Within r2SCAN, Ru substituting for Cu at the coincidence interface of Al-terminated θ-CuAl₂(001) with O-terminated α-quartz SiO₂(0001) (substitutional at the most loosely packed Cu site, 1.08 nm² per solute, 3:5 supercell matching, rotation 15°, in-plane strain in SiO₂ of 3.5% and -0.4%) (remark: not checked against measurements; an idealized interface, with no sites tried inside the SiO2; the partner has distorted) is found to have an energy of the segregated solute minus that of the solute on a substitutional site in bulk CuAl₂ of -0.72 eV.